rev-vdW-DF2 run on the reaction CoH(PF3)4* → Co(PF3)4* + H* on Co/Si-terminated CoSi2(110) (remark: this method missed its lab check) finished: E_a from the adsorbed reactant = 0.55 eV, apparent activation energy relative to the gas-phase reactant = 0.00 eV
HSE06 run on interstitial O near the a-Al2O3/a-SiO2 interface, 3.4 Å deep in a-Al2O3 from interface 1, 1 O + 1 Si bonded in charge state +1, 2 Si bonded in charge state -2 (remark: one site in one model; shallow levels aren't counted; includes a wider rearrangement of the stack; the defect moves or rebonds away from this site; its depth differs with its charge) finished: q(E_F = E_VBM), a-Al2O3 = 1 e, charge state of lowest formation energy at the conduction band minimum of amorphous Al2O3 = -2 e
HSE06 run on hexagonal lanthanum oxide [P-3m1], (F_O + Sr_La) complex, charge +1, spin 1/2, on the O site with 6 La at a mean 2.73 Å, about C1 symmetry, nucleus: La with 7 O at 2.31 to 2.81 Å, 2.81 Å from the atom with the most spin (remark: a lower, rearranged state exists) finished: Voronoi spin population of the atom = -0.001 electrons, local p-channel spin population (PAW-sphere projection) = 0.002 electrons, integrated d spin density inside the atomic PAW sphere = -0.003 electrons, f-projected spin magnetization within the atom's PAW sphere = 0.001 electrons
r2SCAN run on α-quartz silica [P3221], (Mg_Si + Cu_i) complex, defect charge of -1 finished: O Bader charge (mean of 2 atoms, 1.4 Å from defect centre) = -1.54 e, net Bader charge of one oxygen atom located 2.7 Å from the centre of the defect = -1.60 e, net Bader charge of one silicon atom located 2.7 Å from the centre of the defect = 3.24 e, net Bader charge of one silicon atom located 2.8 Å from the centre of the defect = 3.24 e, net Bader charge of one oxygen atom located 2.9 Å from the centre of the defect = -1.60 e, net Bader charge of one oxygen atom located 3.2 Å from the centre of the defect = -1.64 e
RPBE ΔSCF on r²SCAN+rVV10 geometries run on bare (111)-oriented palladium surface, surface Pd atom (bonded to 9 Pd, and to Co of the adsorbate; 0.1 Å above the adsorbate-free surface's top heavy atom; one of 2 alike) beside the adsorbed product of the step CoCp(CO)2 → Co(C5H5)(CO)* + CO*, 0.95 nm⁻² coverage (remark: its lab check passed, but had no case like this; may be in another magnetic state; the product may have lower forms) finished: Pd 3d5/2 BE (vs. E_F, one-point calibration to experiment) = 335.15 eV, Pd 3d5/2 BE shift from the substrate signal = 0.07 eV
HSE06 run on gallium aluminum antimonide (GaAlSb2) [P-4m2], point defect O_i, ordered alloy, chemical potentials referenced to the elemental phases (remark: a lower state may be missing; not checked against measurements) finished: defect formation energy E^f for a mid-gap Fermi level = -1.76 eV, most stable charge state with the Fermi level at midgap = 0.00 e, formation energy at the VBM for charge state 0 = -1.76 eV, formation energy at the VBM for charge state -2 = -0.19 eV
r²SCAN+rVV10 run on one Re atom on free-standing monolayer h-BN with a Stone-Wales defect, where it lands from above finished: Bader charge on the Re atom = 0.10 e, Hirshfeld spin moment of Re = 0.84 Bohr magnetons, net spin moment = 1 Bohr magnetons, distance of closest approach between Re and N atoms = 1.99 angstrom, distance of closest approach between Re and B atoms = 1.99 angstrom
DD-r²SCAN run on sphalerite (zinc sulfide), point defect Ni_Zn, most stable geometry for each charge state (remark: not checked against measurements) finished: defect relaxation volume in charge state -1 at E_F = E_VBM = -4.5 Å3, Ω_rel for q = -1 with E_F at the conduction-band minimum = -14.4 Å3, dE_f/dε_∥ ((001) biaxial strain, tension positive, charge state -1, E_F = E_VBM) = 18 meV/%, strain derivative of the defect formation energy for uniaxial stress along [110] (tensile strain positive), charge state -1, E_F at the VBM, minimum over defect orientations = 4 meV/%, upper limit over orientations of the formation energy vs. tensile strain slope, uniaxial stress along [110], charge -1, Fermi energy at the valence band edge = 15 meV/%
r²SCAN on HSE06 geometries run on rock-salt magnesium oxide, (Ti_Mg + v_Mg) complex, charge -2, spin 1, about C2v symmetry, nucleus: O with 6 Mg at 2.10 to 2.12 Å, 4.76 Å from the atom with the most spin, mean of 4 alike (remark: in a test radical the isotropic part was over 25% off the all-electron value) finished: isotropic hyperfine interaction with the oxygen-17 nucleus = -0.42 MHz, axial component of the ¹⁷O hyperfine tensor, (A∥ − A_iso)/2 = -0.12 MHz
r²SCAN+rVV10 run on clean GaAs (110) facet, reaction CCl4(g) → CCl3* + Cl* (dissociative adsorption; CCl3 goes to the As atom and Cl to the Ga atom) at two bonded surface atoms (bare Ga and bare As), in-plane supercell area 1.35 nm² finished: zero-point energy correction to the activation energy from the adsorbed state = -0.03 eV, zero-point vibrational energy (ZPVE) correction to the TS energy, relative to the separated reactants = -0.02 eV, ΔZPE_ads before reaction = 0.01 eV, change in the product's energy relative to the separated reactants on including ZPE = 0.01 eV
LAK on r²SCAN geometries run on amorphous In-Ga-Zn oxide (In:Ga:Zn = 1:3:6), Zn atom (bonded to 4 O; 2.52 Å from the defect) at interstitial H (charge +1; as a hydroxyl; nearest metals Zn at 2.5 Å, Ga at 2.7 Å, In at 2.8 Å, Zn at 3.0 Å and Zn at 3.1 Å) (remark: such values missed their lab check; a learned potential made the glass) finished: C_Q(⁶⁷Zn) = -22.9 MHz
r²SCAN+rVV10 run on hydrogenated amorphous SiCN with 21 atomic percent hydrogen (simulated as Si46N32C26H28), reaction Si-C + H2 → Si-H + H-C of one molecule with one Si-C bond, at one 1.96 Å bond picked as typical, with the attacked Si bonded to 3 N and 1 C, and the leaving C to 4 Si at angles of 111°, 122° and 127° to the bond, at the transition state (remark: the glass is a bond-switching model; other bonds change too) finished: magnitude of the imaginary frequency with all other glass atoms fixed = 973 1/cm, distance between the attacked Si and the leaving C = 2.33 angstrom, Si–H distance (attacked atom to the molecule's attacking atom) = 1.67 angstrom, internuclear distance r between the attacking and transferred H atoms of the molecule = 1.08 angstrom, distance of the transferred hydrogen atom from the leaving carbon atom = 1.32 angstrom
RPBE on rescaled r²SCAN geometries run on copper [Fm-3m], cleavage along a (111) plane doped with Mn at Cu sites, 6.03 Mn atoms/nm² (1 per 3 primitive surface cells), charge-neutral supercell, cleaved between atomic layers 2.06 Å apart (remark: not checked against measurements) finished: W_sep(with Mn) − W_sep(pure) per Mn atom for rigid cleavage = 0.10 eV, maximum traction under rigid separation (estimated at the r2SCAN peak-traction opening) = 17.7 GPa, peak traction change Δσ_max/σ_max,0 relative to the pure crystal (estimated at the r²SCAN peak opening) = 2.3 %
RPBE//rev-vdW-DF2 run on reaction Sc(acac)3* → Sc(CH3C(O)CHC(CH2)O)(acac)2* + H* on Al/Sc-terminated Al3Sc(111) precovered with 3.4 C2H5 per nm², 2.03 nm² cell, acac: acetylacetonate (remark: any barrier to entering the layer is left out) finished: apparent activation energy relative to the gas-phase reactant = 4.18 eV
r2SCAN run on Si(111) with an on-top H monolayer (one per top Si) plus an additional 1.7 HF per nm², recoil ejection of Si from the surface, kick along the outward normal to the Si atom and not to its ligands, which has 1 Si-Si, 2 Si-F and 1 Si-H bonds to the surface or its ligands and lies 0.65 Å below the highest atom, 1.15 nm² cell at 0 K (remark: Bader's method divides the host's own bonds unreliably) finished: Bader charge on the kicked Si atom before the kick = 2.07 e, mean Bader charge ⟨q_Si⟩ of its bonding partners before the recoil = 0.13 e
r²SCAN+rVV10 run on polar HfO2 (Pca2_1, No. 29) with 12.5% Y occupancy of the cation positions, the dopants grouped on adjoining sites and 3.12% of the O positions left empty to compensate, no applied stress, Hf28Y4O62 supercell, polarity inversion in 32 f.u. via the lowest-energy unconstrained route found (remark: not checked against measurements) finished: energy barrier to polarisation reversal, ΔE_b = 25.5 meV per formula unit
HSE06 run on wurtzite GaN [P63mc], F on N's site next to P on N's site, charge +1, spin 1/2, about C1 symmetry, nucleus: Ga with 2 N at 1.92 Å and 1 P at 2.23 Å, with the most spin (remark: this charge is never the stable one; the isotropic part lacks core polarization) finished: isotropic hf interaction constant a of ⁶⁹Ga = 1272 MHz, anisotropic part (A∥ − a_iso)/2 of the ⁶⁹Ga hyperfine interaction = 83.1 MHz
r2SCAN run on zinc-blende gallium antimonide [F-43m], point defect Fe_Ga, charge state -1, 4 unpaired electrons finished: Fe self-force constant (same in all directions) = 7.7 eV/Å²
optB88-vdW//rev-vdW-DF2 run on reaction Ir(hfac)(CO)2(g) + 5/2 N2H4(g) → Ir(s) + 2 CO2(g) + 5 HCN(g) + 6 HF(g), hfac: hexafluoroacetylacetonate (remark: this method missed its lab check, putting depositions too far uphill) finished: electronic reaction energy ΔE_r = 0.91 eV, thermodynamic driving force as ΔG of reaction at 200 °C, each gas at 1 bar = -6.77 eV, thermodynamic driving force as ΔG of reaction at 300 °C, each gas at 1 bar = -8.20 eV, thermodynamic driving force as ΔG of reaction at 400 °C, each gas at 1 bar = -9.63 eV
HSE06 at r²SCAN's lattice run on wurtzite AlN [P63mc], B on Al's site next to Zr on Al's site, charge -1, Cs symmetry, local vibrational mode: the 2nd highest of 2 (remark: may lie within the host's longitudinal optical band) finished: wave number within the harmonic approximation = 972 1/cm
r2SCAN run on a-Ga-Zn-O (cation ratio Ga:Zn = 2:1), O atom (bonded to 3 Ga; 3.45 Å from the defect) at an O vacancy (charge +2; the missing O was bonded to 2 Ga and 1 Zn; nearest metals Ga at 1.8 Å, Zn at 2.3 Å, Ga at 2.4 Å, Ga at 3.1 Å and Ga at 3.1 Å) (remark: such values missed their lab check; a learned potential made the glass) finished: NQCC C_Q for ¹⁷O = 5.54 MHz, electric-field-gradient (EFG) asymmetry η = 0.45
ωB97M-V/SMD//B3LYP-D4 run on reaction of SiF3-SiF3 with H2O in water breaking the Si-Si bond (Si cluster model), pure water, 3 explicit water molecules added, via the associative pathway (remark: this method missed its lab check) finished: relative electronic energy of the pre-reactive complex (separated reactants set to zero) = -60.4 kJ/mol, electronic energy of the first transition state relative to the separated reactants (2 Si-O bonds form) = -49.0 kJ/mol, electronic energy of intermediate 1 (adduct) referenced to the infinitely separated reactants = -92.5 kJ/mol, electronic energy ΔE_el of the second TS (H transfer with rupture of the Si–O bond) referenced to the infinitely separated reactants = -67.2 kJ/mol, ΔE_elec of INT2 (adduct) vs. separated reactants = -84.7 kJ/mol, electronic energy of the third transition state relative to the separated reactants (Si-Si breaks) = -35.5 kJ/mol
r2SCAN run on a-In-Ga-O (cation ratio In:Ga = 2:1), Ga atom (bonded to 4 O; 3.91 Å from the defect) at an O vacancy holding two H (charge +2; as one H on metal and a hydroxyl; the missing O was bonded to 1 In and 2 Ga; nearest metals Ga at 1.8 Å, Ga at 2.0 Å, In at 2.6 Å, In at 3.3 Å and In at 3.3 Å) (remark: not checked against measurements; a learned potential made the glass; includes a lasting rearrangement of the glass; without the cell's charged background, about 0.2 eV higher per unit of positive charge; with the core hole its sign may differ) finished: ΔE_B(Ga 1s, initial state) with respect to the pristine-film Ga average = 0.17 eV, initial-state gallium 1s core-electron binding energy minus that of the same atom without the defect = -0.02 eV
PBEsol run on single Sn atom adsorbed on Hf(0001) finished: shortest adatom–Hf bond length at the global-minimum site = 2.93 angstrom, adsorption height at the most stable site, measured from the clean surface's topmost atom = 2.30 angstrom, adatom spin moment magnitude (Hirshfeld) at the preferred adsorption site = 0.00 Bohr magnetons, ΔE(hcp − fcc) = -0.145 eV